First-principles data

We ran rev-vdW-DF2 on r2SCAN+rVV10 geometries on Ir single atom on free-standing 1L 1H-MoS2 with an opposite-face S divacancy at minimum separation, at 2% biaxial tensile strain (remark: not checked against measurements; leaving the opening costs more) and found that its activation energy for penetration of the sheet from the site where it lands is 0.75 eV. We ran ωB97M-V/SMD//B3LYP-D4 on the cleavage of the Ge–Cl bond in Ge(OH)3-Cl by aqueous HF (3 additional explicit H₂O, etchant at 1 mol L⁻¹, associative reaction path) (remark: this method missed its lab check) and found that its gas-phase electronic contribution to the activation free energy at 25 °C is -7.1 kJ/mol, its continuum solvation contribution to ΔG‡ at 25 °C is -20.6 kJ/mol, its ZPE part of the Gibbs barrier (25 °C) is 6.6 kJ/mol, its thermal enthalpy contribution to ΔG‡ at 25 °C is -2.8 kJ/mol and its ΔG‡ − ΔH‡ at 25 °C (entropic term, −TΔS‡) is 56.7 kJ/mol. We ran r2SCAN meta-GGA on hexagonal Si3N4 (P63/m, no. 176) (β-Si3N4-type phase, (01-10)[2-1-10] slip system, shear with all other strains free to relax) and found that its true stress in shear at 19.2% strain is 21.6 GPa and its true stress in shear at 20.1% strain is 21.6 GPa. We ran r2SCAN ΔSCF on r2SCAN+rVV10 geometries on an F atom (in C4F5; bonded to C; one of 5 alike) of reacted hexafluorobutadiene (split into C4F5 (on Co and Si) and F (on Si)) on clean CoSi2(111) with the surface stacking sequence Si/Co/Si (adsorbed at a surface density of 0.91 × 10¹⁴ per cm²) (remark: not checked against measurements; other products may be lower) and found that its F 1s binding energy shift relative to F bonded to C in gas-phase C4F6 (1.31 Å from its heavy neighbor), with the adsorbate-free surface's work function added is -4.19 eV, its initial-state part of the F 1s shift (relative to F bonded to C in gaseous C4F6, 1.31 Å from its heavy neighbour, after adding the adsorbate-free surface's work function) is -1.53 eV and its final-state (screening) part of the F 1s shift (relative to F bonded to C in gaseous C4F6, 1.31 Å from its heavy neighbour, after adding the adsorbate-free surface's work function) is -2.66 eV. When gaseous MoH2⁻ (sextet, anion of: molybdenum dihydride) is calculated with ωB97M-V//ωB97X-D3(BJ) (remark: the quartet is spin-contaminated, so the true gap may differ much), the ΔE_elec (quartet − sextet) is 0.55 eV. We ran r2SCAN+rVV10 on one Xe atom in hydrogenated amorphous silicon carbonitride (SiCN:H) with 21% H (modelled as Si46N32C26H28) (at one cell's bottleneck, in a ring of 9 Si, 4 C and 5 N atoms, centred 1.3 Å from the nearest atom of the undisturbed glass, closest contact Xe to H 2.36 Å, at the transition state) (remark: the glass is a bond-switching model) and found that its net Bader charge of the xenon atom is 0.05 e, its Δr_max of the host atoms is 1.65 Å and its glass-network distortion energy ΔE_dist is 2.66 eV. When the gas-phase dissociation AsPhCl2⁻ → AsCl2⁻ + Ph is calculated with ωB97M-V//ωB97X-D3(BJ) (remark: not checked against measurements; a ground state's spin is unsure), the energy of dissociation at 0 K is 2.89 eV. We ran PBEsol + Boltzmann transport on B2 ScAl (Pm-3m, no. 221) (remark: the same calculation in r2SCAN missed its lab check) and found that its electron mean free path at 295 K, ρλ/ρph is 13.0 nm and its current-weighted mean electron scattering length λ_mfp at 295 K is 13.3 nm. We ran r2SCAN meta-GGA on Ta on Hf's site in HfO2 (Pca21) (net spin 2 μB at charge -1 and 1 μB at charge -2) (remark: one charge is never the lowest (negative U); such energies were too low in their lab check) and found that its vertical photoionization energy for electron emission from charge state -2 is 2.05 eV and its vertical optical emission energy, defect to valence band, charge -2 before capture is 2.89 eV. When the reaction cyclo[C(C(CH2)(CH3))CHCHC(CH2)CHCH]* + O* → cyclo[C(C(CH)(CH3))CHCHC(CH2)CHCH]* + OH* on Ru(0001) is calculated with rev-vdW-DF2 (remark: this method missed its lab check), the activation energy Ea (reference: reactants adsorbed separately) is 1.55 eV. We ran transition-state theory on r2SCAN+rVV10 on MoO2Cl2 adsorbed on a full inhibitor layer of acetylacetone (enol) (bound by Hacac → C5H7O2* + ½ H2; 2.7 per nm²), less one molecule per cell, on bare Co(0001) slab (A = 1.47 nm², P = 10 Pa) (remark: not checked against measurements; with estimated vibrations) and found that its log10 of the equilibrium fractional coverage of the molecular (non-dissociated) precursor state at 400 °C, ignoring its reactions is 0.0. When the reaction SiHCl(g) + H* → SiH2Cl* (insertion in a surface bond) at a surface C atom at a step's edge on H-covered 4H-SiC(0001) with bilayer steps (2.62 nm² cell) is calculated with transition-state theory on r2SCAN+rVV10 (remark: not checked against measurements), the log10 of the rate in s⁻¹ per unoccupied site for gas-phase reactant at 1 Torr crossing the barrier at 1100 °C is -1.0, the log10 of the rate in s⁻¹ per unoccupied site for gas-phase reactant at 1 Torr crossing the barrier at 1350 °C is -0.4, the log10 of the rate in s⁻¹ per unoccupied site for gas-phase reactant at 1 Torr crossing the barrier at 1600 °C is 0.1, the log10[k(1100 °C)/s⁻¹], starting from the adsorbed state is 7.5, the log10[k(1350 °C)/s⁻¹], starting from the adsorbed state is 8.3 and the log10[k(1600 °C)/s⁻¹], starting from the adsorbed state is 8.9.